Relaxed structures from a DFT study of interstitial O near the interface of amorphous Al2O3 on amorphous InGaZnO4

They can include metastable forms and reference structures, such as a clean host or a free molecule. Learned potentials proposed many of the starting structures, and made any amorphous part.

A periodic cell (Al52Ga20In20O159Zn20, charge -2), relaxed in HSE06:
271
Lattice="11 0 0 0 11 0 0 0 25.6374" pbc="T T T"
O 5.273 6.942 0.075
Ga 8.243 3.676 0.188
O 0.188 9.909 0.205
In 2.458 3.837 0.46
Zn 6.866 0.257 0.638
Zn 3.484 0.541 0.644
O 9.004 5.26 0.793
Ga 5.452 5.171 0.904
O 5.71 3.169 1.084
In 10.952 6.103 1.082
In 3.404 7.413 1.07
O 1.322 7.72 1.101
In 9.174 9.008 1.086
O 3.647 5.285 1.348
O 8.972 2.701 1.599
O 3.249 9.851 1.579
O 0.284 0.951 1.714
O 2.986 2.167 1.665
Zn 10.885 2.88 1.657
O 7.221 7.927 1.652
Zn 1.373 9.669 1.775
O 0.821 4.479 2.201
Zn 8.13 6.245 2.154
O 5.757 0.261 2.322
O 9.82 7.43 2.438
Ga 5.687 2.101 2.514
O 8.743 10.524 2.53
O 6.269 5.483 2.608
O 4.273 7.743 2.96
Ga 10.329 0.234 3.101
In 4.18 9.915 3.436
Ga 2.772 2.042 3.478
Zn 8.767 2.906 3.493
O 0.428 9.708 3.499
O 7.075 2.083 3.726
O 1.279 6.768 3.736
In 6.215 7.487 3.688
O 4.544 2.679 3.859
Zn 4.994 4.758 3.924
Ga 10.856 7.9 3.88
Ga 1.383 4.918 3.961
In 7.327 10.965 4.126
O 2.864 0.385 4.215
O 1.573 3.049 4.377
O 10.049 1.398 4.474
Zn 3.107 7.092 4.479
O 5.918 9.435 4.53
O 9.53 4.248 4.559
O 3.234 5.139 4.59
O 7.909 6.936 4.736
Zn 1.625 10.086 5.082
O 3.116 8.874 5.182
Ga 5.713 2.468 5.431
O 6.193 4.252 5.398
O 8.673 10.128 5.505
Zn 10.917 3.171 5.575
O 10.556 8.103 5.636
In 8.165 5.101 5.787
O 5.2 6.807 5.777
O 6.692 1.032 5.947
O 0.885 4.997 5.925
In 8.539 8.234 6.32
In 2.752 4.08 6.411
In 9.825 0.538 6.455
O 4.206 2.421 6.583
In 4.745 8.625 6.555
Zn 0.154 6.577 6.723
O 0.814 10.709 6.741
Zn 2.791 1.024 7.04
O 9.844 2.544 7.132
O 1.548 2.554 7.203
Zn 5.614 5.447 7.208
O 4.335 10.601 7.189
O 9.203 6.422 7.272
O 6.861 8.847 7.554
O 7.415 4.427 7.656
O 1.454 7.652 7.689
In 6.482 10.988 7.686
O 4.036 4.576 8.003
Ga 0.824 9.333 7.994
O 8.504 0.443 8.164
In 8.137 2.616 8.448
Ga 4.459 2.77 8.54
O 6.141 1.953 8.707
O 4.288 8.367 8.701
In 0.268 3.031 8.798
O 10.15 9.19 8.795
Zn 8.41 5.59 8.92
Ga 3.938 10.236 9.014
O 3.408 1.205 9.082
O 6.005 6.149 9.169
Zn 2.457 7.499 9.285
O 2.089 9.836 9.308
O 9.411 3.865 9.604
In 6.304 8.189 9.554
O 0.041 1.177 9.719
O 5.742 10.37 9.736
O 1.677 3.973 9.986
In 9.456 10.947 10.009
Zn 1.79 0.554 10.165
O 8.301 7.144 10.194
Ga 10.002 7.949 10.208
Ga 4.765 5.344 10.27
O 4.529 3.493 10.354
O 0.475 6.956 10.457
Zn 6.182 1.233 10.571
O 8.13 1.478 10.612
O 3.33 6.533 10.647
Ga 2.868 3.114 11.166
O 9.75 9.401 11.398
In 1.173 5.395 11.59
In 9.211 2.875 11.666
O 2.234 1.502 11.761
Zn 7.554 6.29 11.944
O 3.383 9.381 11.91
O 5.489 5.956 11.955
Ga 4.245 7.559 11.964
O 5.9 8.522 11.956
O 5.296 1.228 12.25
O 10.968 3.711 12.177
O 8.165 4.539 12.41
Zn 4.987 10.351 12.445
O 2.843 4.385 12.466
O 10.175 1.184 12.876
Ga 1.008 1.319 13.125
O 8.295 7.741 13.234
Ga 9.798 8.919 13.165
Zn 4.365 4.987 13.41
Ga 2.282 9.107 13.372
O 3.326 7.309 13.514
O 0.558 8.265 13.491
Ga 5.935 2.072 13.717
O 0.557 5.602 13.679
O 7.781 2.209 13.844
Ga 6.681 8.433 13.767
Al 0.01 3.981 13.925
O 5.872 3.883 13.993
O 1.558 10.774 13.961
Al 7.78 4.067 14.066
O 6.249 10.185 14.084
O 1.066 2.655 14.372
O 9.498 9.921 14.649
Al 0.644 6.954 14.705
In 9.301 1.057 14.82
O 9.495 3.849 14.857
O 7.483 5.563 15.058
O 3.104 9.198 15.119
O 5.748 7.593 15.224
Al 3.669 7.486 15.347
O 5.309 1.452 15.387
O 4.153 5.684 15.395
O 2.001 6.743 15.748
O 10.202 7.214 15.663
Al 1.966 10.42 15.717
Al 6.182 10.927 15.682
Al 5.851 5.645 15.845
O 3.083 3.412 15.925
Al 1.41 2.539 16.147
Al 8.63 6.473 16.102
Al 9.835 8.953 16.116
O 7.818 0.291 16.232
Al 2.51 5.067 16.195
O 2.241 1.005 16.334
O 10.546 1.874 16.43
O 0.721 4.271 16.436
O 8.183 8.229 16.384
O 0.479 9.628 16.407
Al 4.589 2.723 16.474
Al 9.849 3.562 16.695
O 5.762 4.055 16.795
O 5.526 9.74 16.782
Al 6.495 8.202 16.938
O 8.088 2.757 17.222
O 8.916 5.104 17.211
O 3.993 7.663 17.34
O 6.661 6.366 17.367
Al 7.301 4.255 17.638
O 2.717 10.133 17.662
Al 7.886 1.116 17.794
Al 4.209 9.325 17.878
O 4.273 1.872 17.968
O 2.608 5.253 17.961
O 1.528 2.528 18.134
Al 1 9.531 18.121
Al 2.608 1.014 18.196
O 10.269 3.457 18.541
Al 1.114 4.317 18.511
Al 2.842 6.9 18.485
O 1.408 7.902 18.613
O 10.191 9.04 18.561
O 6.478 0.514 18.662
O 9.325 0.754 18.741
Al 10.877 1.764 18.704
O 6.739 8.479 18.708
O 0.865 0.169 18.841
O 0.066 5.721 18.851
Al 7.185 6.783 19.146
Al 9.433 5.008 19.239
O 7.477 4.658 19.339
O 8.918 6.799 19.348
Al 10.692 7.389 19.29
Al 5.081 1.423 19.508
O 4.554 9.441 19.599
Al 9.451 10.246 19.653
Al 6.331 9.9 19.826
O 3.304 0.815 19.944
O 3.504 6.749 20.126
O 1.793 4.246 20.319
O 5.936 2.769 20.436
O 5.989 6.312 20.353
O 0.398 1.86 20.486
O 7.968 10.117 20.51
Al 0.96 0.149 20.724
Al 6.158 4.56 20.775
O 1.997 9.678 20.805
O 5.591 0.325 20.918
O 9.745 4.686 20.969
O 0.102 7.415 21.012
Al 3.712 10.305 20.989
Al 2.887 5.415 21.074
O 10.411 10.341 21.076
Al 4.947 7.472 21.247
Al 1.247 2.995 21.445
O 6.202 8.757 21.507
O 4.321 4.503 21.614
Al 6.549 1.64 21.786
Al 1.657 8.139 21.801
Al 0.031 5.756 21.85
O 3.59 8.423 22.102
O 8.198 2.324 22.185
O 1.821 6.263 22.197
Al 7.589 9.61 22.163
O 7.146 4.848 22.311
Al 8.81 4.172 22.39
O 0.995 0.377 22.526
O 2.623 2.413 22.47
O 0.438 3.977 22.636
O 3.872 10.936 22.783
Al 4.077 3.301 22.868
Al 10.576 10.191 22.858
O 7.021 0.128 23.032
O 5.101 6.662 22.978
O 9.045 9.019 22.962
O 5.553 2.366 23.093
O 9.736 5.921 23.11
Al 2.442 0.816 23.291
O 0.722 8.822 23.264
Al 6.501 5.841 23.671
Al 8.58 1.601 23.775
Al 9.201 7.433 23.801
Al 4.166 7.979 23.753
Al 5.356 10.804 23.766
O 9.954 0.52 24.11
O 9.264 3.479 24.122
Al 0.023 3.907 24.308
O 7.515 7.164 24.304
O 5.359 9.147 24.4
O 3.98 3.493 24.628
O 2.748 8.003 24.751
Al 5.649 2.644 24.947
O 2.074 0.571 24.953
O 6.538 4.571 24.98
Al 0.954 8.403 25.002
O 7.446 1.977 25.12
O 5.138 0.836 25.208
O 0.972 5.093 25.175
O 10.211 7.657 25.229
O 0.493 2.568 25.356
Al 0.35 0.722 25.477
Al 6.579 8.209 25.523
O 7.635 9.702 25.529

A periodic cell (Al52Ga20In20O159Zn20, charge -2), relaxed in HSE06:
271
Lattice="11 0 0 0 11 0 0 0 25.6374" pbc="T T T"
O 5.279 6.965 0.069
Ga 8.264 3.675 0.235
O 0.21 9.904 0.203
In 2.497 3.858 0.461
Zn 6.898 0.247 0.616
Zn 3.512 0.53 0.639
Ga 5.536 5.21 0.913
O 8.946 5.248 0.945
In 10.899 6.103 1.041
O 5.78 3.18 1.092
In 3.395 7.387 1.087
O 1.309 7.703 1.119
In 9.117 8.925 1.132
O 3.711 5.274 1.361
O 3.026 2.169 1.647
O 9.034 2.636 1.591
O 7.207 8.019 1.575
O 3.261 9.855 1.601
O 0.336 0.939 1.729
Zn 10.942 2.874 1.662
Zn 1.381 9.673 1.768
O 0.829 4.515 2.181
O 5.792 0.254 2.316
Ga 5.72 2.096 2.508
O 9.815 7.373 2.517
O 6.333 5.481 2.63
O 8.766 10.497 2.555
Zn 8.476 5.729 2.787
O 4.29 7.71 2.968
Ga 10.346 0.232 3.092
In 6.332 7.561 3.386
Ga 2.806 2.028 3.454
Zn 8.812 2.82 3.495
O 0.452 9.716 3.511
In 4.173 9.885 3.46
O 7.092 2.069 3.746
O 4.567 2.665 3.85
O 1.366 6.782 3.806
Zn 5.035 4.786 3.926
Ga 1.411 4.921 3.927
Ga 10.931 7.896 3.877
In 7.306 10.947 4.111
O 9.239 4.527 4.214
O 2.893 0.398 4.252
O 1.543 3.02 4.278
O 10.069 1.433 4.471
O 5.938 9.38 4.504
O 3.239 5.06 4.577
Zn 3.224 7.046 4.571
O 7.774 6.928 4.752
Zn 1.643 10.09 5.087
O 3.133 8.886 5.18
Ga 5.693 2.448 5.429
O 6.158 4.232 5.438
O 8.663 10.13 5.499
Zn 0.111 3.005 5.632
O 10.528 8.075 5.622
In 8.094 5.082 5.816
O 6.656 1 5.943
O 0.827 4.927 5.871
O 4.966 6.722 5.934
In 8.511 8.219 6.274
In 2.776 4.104 6.417
In 9.796 0.531 6.459
O 4.188 2.421 6.592
In 4.77 8.619 6.553
Zn 0.135 6.541 6.68
O 0.784 10.697 6.732
Zn 2.81 1.008 7.013
O 9.803 2.581 7.058
O 1.525 2.548 7.158
O 9.175 6.391 7.238
O 4.332 10.585 7.198
Zn 5.56 5.449 7.297
O 6.853 8.832 7.551
O 7.384 4.423 7.695
O 1.419 7.617 7.685
In 6.472 10.98 7.697
Ga 0.801 9.308 7.979
O 3.982 4.541 8.062
O 8.496 0.459 8.164
In 8.123 2.613 8.458
Ga 4.441 2.748 8.564
O 6.127 1.943 8.715
O 4.281 8.363 8.736
In 0.257 3.037 8.791
O 10.132 9.187 8.796
Zn 8.418 5.589 8.923
Ga 3.925 10.221 9.021
O 3.381 1.192 9.068
O 5.977 6.132 9.218
Zn 2.463 7.482 9.263
O 2.068 9.82 9.289
O 9.416 3.858 9.591
In 6.29 8.179 9.567
O 0.03 1.167 9.665
O 5.74 10.37 9.737
O 1.668 3.954 9.984
In 9.45 10.944 10.012
Zn 1.767 0.537 10.148
O 8.288 7.14 10.188
Ga 9.989 7.947 10.211
Ga 4.738 5.321 10.315
O 4.523 3.466 10.385
O 0.449 6.939 10.45
Zn 6.177 1.226 10.581
O 8.127 1.482 10.608
O 3.298 6.519 10.661
Ga 2.85 3.096 11.177
O 9.741 9.4 11.399
In 1.17 5.396 11.589
O 2.21 1.481 11.747
In 9.199 2.868 11.687
Zn 7.536 6.291 11.947
O 3.375 9.38 11.909
O 5.465 5.952 11.984
Ga 4.228 7.556 11.969
O 5.889 8.514 11.959
O 10.957 3.713 12.177
O 5.29 1.22 12.256
O 8.15 4.541 12.404
O 2.834 4.374 12.469
Zn 4.978 10.345 12.455
O 10.17 1.174 12.867
Ga 1.001 1.308 13.127
O 8.288 7.743 13.23
Ga 9.793 8.918 13.169
Zn 4.349 4.974 13.432
Ga 2.278 9.106 13.376
O 3.309 7.315 13.519
O 0.552 8.265 13.488
Ga 5.937 2.068 13.719
O 0.56 5.603 13.677
O 7.786 2.21 13.827
Ga 6.676 8.432 13.772
Al 0.013 3.984 13.928
O 5.871 3.877 13.996
O 1.556 10.771 13.967
Al 7.774 4.072 14.065
O 6.248 10.186 14.087
O 1.067 2.652 14.365
Al 0.643 6.956 14.704
O 9.499 9.924 14.651
In 9.301 1.059 14.821
O 9.492 3.851 14.85
O 7.48 5.569 15.055
O 3.109 9.204 15.12
O 5.746 7.595 15.227
O 5.313 1.454 15.39
O 4.152 5.688 15.396
Al 3.665 7.49 15.352
O 10.201 7.218 15.66
Al 1.973 10.424 15.724
Al 6.183 10.928 15.686
Al 5.851 5.655 15.85
O 1.998 6.748 15.751
O 3.086 3.418 15.919
Al 1.412 2.542 16.143
Al 8.629 6.478 16.102
Al 9.838 8.956 16.12
O 7.82 0.298 16.229
Al 2.505 5.07 16.197
O 2.247 1.011 16.332
O 10.548 1.879 16.422
O 0.721 4.274 16.419
O 8.184 8.235 16.382
O 0.483 9.632 16.407
Al 4.592 2.73 16.474
Al 9.851 3.567 16.693
O 5.765 4.063 16.796
O 5.527 9.742 16.784
Al 6.499 8.208 16.943
O 8.092 2.763 17.219
O 8.919 5.108 17.206
O 3.994 7.666 17.342
O 6.667 6.372 17.367
Al 7.305 4.262 17.638
O 2.722 10.139 17.659
Al 7.891 1.122 17.794
Al 4.211 9.327 17.881
O 4.278 1.883 17.97
O 2.608 5.256 17.961
O 1.53 2.536 18.129
Al 1.005 9.537 18.122
Al 2.614 1.022 18.196
O 10.274 3.462 18.539
Al 1.119 4.32 18.521
Al 2.844 6.902 18.49
O 1.413 7.908 18.611
O 10.196 9.046 18.559
O 6.482 0.52 18.655
O 9.332 0.761 18.738
Al 10.883 1.77 18.708
O 6.743 8.483 18.71
O 0.872 0.176 18.838
O 0.071 5.727 18.847
Al 9.439 5.016 19.242
Al 7.191 6.788 19.152
O 7.485 4.669 19.337
O 8.925 6.807 19.346
Al 10.699 7.395 19.291
Al 5.092 1.433 19.508
O 4.558 9.449 19.599
Al 9.458 10.252 19.654
Al 6.335 9.905 19.829
O 3.308 0.826 19.943
O 3.506 6.754 20.13
O 1.801 4.25 20.321
O 5.956 2.775 20.437
O 5.992 6.318 20.357
O 0.408 1.865 20.484
O 7.974 10.126 20.507
Al 0.974 0.153 20.723
Al 6.169 4.566 20.779
O 2.01 9.682 20.802
O 5.598 0.335 20.912
O 9.756 4.698 20.97
O 0.117 7.42 21.01
Al 3.721 10.319 20.987
Al 2.895 5.417 21.08
O 10.423 10.349 21.073
Al 4.951 7.478 21.259
Al 1.257 2.998 21.448
O 6.208 8.765 21.503
O 4.331 4.505 21.613
Al 6.571 1.645 21.791
Al 1.67 8.143 21.807
Al 0.039 5.765 21.854
O 3.591 8.422 22.117
O 8.221 2.342 22.2
O 1.826 6.261 22.203
Al 7.596 9.62 22.162
O 7.159 4.858 22.309
Al 8.828 4.194 22.403
O 1.012 0.38 22.522
O 2.632 2.423 22.476
O 0.437 3.974 22.635
O 3.883 10.949 22.775
Al 4.094 3.304 22.87
O 9.06 9.031 22.948
Al 10.588 10.199 22.859
O 7.023 0.138 23.016
O 5.103 6.665 22.98
O 5.571 2.373 23.093
O 9.739 5.937 23.105
Al 2.455 0.822 23.292
O 0.727 8.821 23.269
Al 6.509 5.849 23.667
Al 8.619 1.633 23.79
Al 9.203 7.453 23.791
Al 4.17 7.977 23.771
Al 5.367 10.823 23.758
O 9.982 0.536 24.108
O 9.286 3.502 24.15
Al 0.055 3.884 24.312
O 7.517 7.184 24.276
O 5.36 9.165 24.389
O 4.001 3.496 24.629
O 2.75 8 24.772
O 2.099 0.557 24.952
Al 5.679 2.663 24.951
O 6.552 4.584 24.972
Al 0.957 8.408 25.013
O 7.47 1.992 25.121
O 5.161 0.849 25.207
O 0.98 5.089 25.173
O 10.202 7.654 25.238
O 0.532 2.555 25.361
Al 0.374 0.708 25.481
Al 6.588 8.243 25.488
O 7.689 9.727 25.466

A periodic cell (Al52Ga20In20O159Zn20, charge +2), relaxed in HSE06:
271
Lattice="11 0 0 0 11 0 0 0 25.6374" pbc="T T T"
O 7.575 9.319 0.178
O 0.329 9.968 0.2
In 2.663 3.982 0.4
O 5.747 7.112 0.587
Zn 3.433 0.664 0.666
O 9.17 5.237 0.821
Zn 6.558 10.789 0.772
In 3.688 7.53 1.004
In 9.436 9.051 1.03
O 5.823 3.198 1.116
O 1.546 7.817 1.116
O 9.055 3.832 1.224
Ga 5.779 5.281 1.159
O 3.885 5.393 1.244
O 8.054 5.883 1.303
Zn 0.024 3.017 1.44
In 0.248 6.261 1.404
O 10.929 1.121 1.527
O 3.393 9.919 1.531
O 2.879 2.297 1.673
Zn 1.526 9.711 1.773
O 5.744 0.298 2.414
O 0.771 4.475 2.371
O 9.777 7.51 2.544
O 8.787 10.398 2.499
Ga 5.969 2.142 2.568
Ga 10.307 0.275 3.006
O 6.216 5.595 3.019
O 4.263 7.783 3.03
Zn 8.36 6.011 3.257
O 7.558 1.897 3.41
O 0.459 9.792 3.429
Ga 2.869 2.122 3.498
In 4.23 9.932 3.47
O 1.09 6.744 3.661
O 4.705 2.642 3.876
Ga 10.819 8.061 3.968
O 2.877 0.412 4.08
Zn 4.951 4.667 4.12
Ga 1.33 4.89 4.086
In 7.358 10.862 4.087
Zn 8.936 2.823 4.212
Zn 2.893 7.162 4.242
O 9.294 4.653 4.316
In 5.924 7.353 4.329
O 10.288 1.367 4.459
O 5.966 9.399 4.462
O 1.717 3.054 4.572
O 3.186 5.241 4.653
O 7.84 6.919 5.037
Zn 1.61 10.287 5.024
O 2.933 8.879 5.117
O 8.691 10.091 5.509
O 6.178 4.131 5.602
Ga 5.524 2.411 5.653
O 10.636 8.2 5.747
O 6.535 0.94 5.816
Zn 0.126 3.098 5.909
O 0.831 5.014 5.962
In 8.247 5.009 6.065
O 5.022 6.872 6.174
In 9.77 0.574 6.398
O 9.302 2.728 6.517
In 2.731 4.126 6.499
O 3.967 2.343 6.645
In 8.643 8.267 6.575
Zn 0.27 6.653 6.792
O 0.849 10.835 6.752
In 3.854 8.381 6.928
Zn 2.571 1.021 7.253
O 4.174 10.467 7.286
O 1.334 2.683 7.408
O 9.386 6.381 7.386
Zn 5.625 5.495 7.476
O 1.736 7.776 7.627
In 6.392 10.872 7.594
O 7.087 8.89 7.827
O 7.39 4.541 7.888
Ga 0.838 9.388 7.949
O 8.516 0.52 8.083
O 4.014 4.521 8.061
In 8.098 2.617 8.42
O 6.09 1.92 8.562
Ga 4.415 2.757 8.631
O 10.157 9.124 8.677
O 4.206 8.394 9.023
Zn 8.585 5.574 9.061
O 3.332 1.224 9.165
In 0.377 3.102 9.236
Ga 3.926 10.291 9.167
O 5.92 6.21 9.335
O 2.009 9.833 9.358
O 9.466 3.798 9.524
Zn 2.312 7.665 9.599
O 0.029 1.119 9.667
In 6.308 8.229 9.674
O 5.734 10.449 9.751
In 9.398 10.94 9.94
O 1.917 3.998 10.129
Ga 10.043 7.946 10.183
Zn 1.718 0.479 10.296
O 8.384 7.102 10.251
O 4.639 3.462 10.434
Ga 4.761 5.334 10.437
O 0.551 6.966 10.397
Zn 6.17 1.265 10.53
O 8.108 1.51 10.536
O 3.266 6.474 10.799
Ga 3.027 3.034 11.333
O 9.794 9.423 11.322
In 1.359 5.431 11.658
O 2.233 1.464 11.808
In 9.14 2.786 11.79
O 5.909 8.549 11.934
O 3.381 9.398 11.889
Zn 7.595 6.294 11.988
Ga 4.264 7.573 12.012
O 10.942 3.724 12.075
O 5.5 5.989 12.078
O 5.269 1.261 12.22
O 8.149 4.524 12.397
Zn 4.985 10.378 12.443
O 2.928 4.299 12.613
O 10.171 1.153 12.854
Ga 9.816 8.944 13.111
Ga 0.993 1.295 13.154
O 8.311 7.776 13.202
O 0.557 8.252 13.431
Ga 2.285 9.111 13.367
Zn 4.437 4.971 13.494
O 3.286 7.348 13.523
O 0.604 5.585 13.647
Ga 5.963 2.052 13.694
O 7.824 2.192 13.758
Al 10.989 3.98 13.841
Ga 6.706 8.455 13.764
O 5.92 3.846 14.034
O 1.518 10.745 13.958
Al 7.78 4.078 14.068
O 6.246 10.202 14.064
O 1.03 2.665 14.343
O 9.498 9.927 14.601
Al 0.655 6.954 14.666
In 9.304 1.045 14.824
O 9.497 3.862 14.819
O 7.487 5.583 15.044
O 3.111 9.221 15.12
O 5.767 7.618 15.213
Al 3.666 7.504 15.339
O 5.331 1.456 15.362
O 4.168 5.703 15.383
O 10.211 7.212 15.611
O 1.995 6.744 15.739
Al 1.947 10.416 15.701
Al 6.178 10.93 15.668
O 3.082 3.399 15.859
Al 5.864 5.676 15.855
Al 1.4 2.536 16.113
Al 2.506 5.047 16.124
Al 8.653 6.473 16.076
Al 9.839 8.949 16.052
O 7.819 0.281 16.221
O 2.225 0.999 16.302
O 10.54 1.873 16.407
Al 4.602 2.747 16.42
O 0.713 4.259 16.431
O 8.207 8.233 16.367
O 0.461 9.637 16.394
Al 9.867 3.57 16.67
O 5.766 4.078 16.794
O 5.537 9.752 16.793
Al 6.525 8.219 16.915
O 8.094 2.756 17.189
O 8.934 5.109 17.197
O 3.981 7.67 17.277
O 6.681 6.386 17.36
Al 7.321 4.256 17.608
O 2.708 10.139 17.67
Al 7.906 1.119 17.77
Al 4.191 9.314 17.828
O 4.277 1.869 17.9
O 2.615 5.218 17.881
Al 2.611 1.012 18.141
O 1.529 2.512 18.115
Al 0.971 9.541 18.105
Al 2.77 6.88 18.328
O 10.269 3.455 18.543
Al 1.139 4.306 18.465
O 1.386 7.909 18.571
O 10.192 9.037 18.576
O 6.495 0.501 18.664
O 9.328 0.776 18.749
Al 10.89 1.771 18.709
O 6.769 8.482 18.697
O 0.853 0.165 18.858
O 0.102 5.708 18.881
Al 7.226 6.775 19.114
Al 9.47 5.001 19.246
O 7.484 4.647 19.321
Al 10.703 7.388 19.282
Al 5.068 1.415 19.422
O 8.944 6.778 19.366
O 4.575 9.314 19.603
Al 9.488 10.261 19.639
Al 6.399 9.926 19.777
O 3.361 0.775 19.87
O 3.515 6.739 19.923
O 1.886 4.245 20.249
O 5.969 6.341 20.291
O 5.903 2.753 20.366
O 0.427 1.874 20.503
O 8.007 10.126 20.507
Al 0.957 0.157 20.734
Al 6.114 4.577 20.666
Al 4.881 7.726 20.688
O 2.024 9.698 20.822
O 5.579 0.274 20.905
O 9.768 4.68 21.023
Al 2.982 5.435 20.969
O 0.127 7.403 21.003
Al 3.724 10.335 20.966
O 10.43 10.32 21.08
Al 1.358 3.01 21.394
O 6.242 8.694 21.422
O 4.393 4.524 21.59
Al 6.487 1.637 21.661
Al 1.676 8.122 21.736
Al 0.188 5.725 21.82
O 3.68 8.344 21.937
O 8.179 2.09 22.122
Al 8.733 3.837 22.149
O 1.966 6.312 22.096
Al 7.65 9.452 22.088
O 7.158 4.693 22.161
O 2.732 2.352 22.357
O 1.001 0.358 22.554
O 0.692 4.047 22.601
Al 4.141 3.273 22.814
Al 10.635 10.126 22.837
O 3.846 10.877 22.788
O 9.105 8.942 22.964
O 5.574 2.231 23.073
O 7.078 10.93 23.077
Al 2.453 0.844 23.281
O 10.331 5.996 23.345
O 0.783 8.776 23.27
Al 6.61 5.671 23.54
O 5.136 6.505 23.49
Al 8.371 1.101 23.638
Al 4.183 7.926 23.554
Al 5.348 10.785 23.71
O 9.265 3.76 23.85
Al 9.452 7.392 23.809
O 9.9 0.36 24.076
O 7.714 6.984 24.099
Al 0.013 4.257 24.187
O 5.427 9.081 24.22
O 4.027 3.366 24.587
O 2.892 8.047 24.715
O 6.595 4.465 24.878
O 2.059 0.759 24.957
O 7.51 1.848 25.016
Al 5.65 2.572 24.976
Al 1.106 8.419 25.004
Al 6.623 8.042 25.06
O 5.184 0.74 25.237
O 0.253 2.686 25.154
Al 0.281 0.844 25.345
Ga 8.159 3.54 25.263
O 10.327 7.666 25.348
O 1.034 5.135 25.391
